First-principles data

crystal; system; theory; remark; result
rs-Al0.67Sc0.33N doped with 4.17 cation% Be and 4.17 anion% O; zero pressure, one Al30Sc16Be2N46O2 SQS; r2SCAN+rVV10; not checked against measurements; a-axis lattice constant 4.212 Å
the reaction N2H4* → 2 NH2* on Rh(111) precovered with 1.3 acac per nm²; 1.57 nm² cell, acac: acetylacetonate; harmonic transition-state theory on rev-vdW-DF2; "this method missed its lab check on clean surfaces' barriers; any barrier to entering the layer is left out"; log10 of the probability of reaction per impinging gas molecule at 300 °C, provided the layer does not block it 0.0
beta-Si3N4; As_N, N site surrounded by 3 Si atoms averaging 1.73 Å away, m_tot(q = +2) = 0 μB, m_tot(q = +1) = 1 μB; r2SCAN meta-GGA; "one charge is never the lowest (negative U); such values missed their lab check"; emission FWHM at 0 K for electron capture in charge state +2 0.64 eV
CH2C(C)C(CHC)CHCHCC* dissociation into CCHCCHCHCC* and CH2CC* on Ru(10-11); -; optB88-vdW//rev-vdW-DF2; the same calculation in rev-vdW-DF2 missed its lab check; barrier height from the adsorbed reactant to the transition state 0.84 eV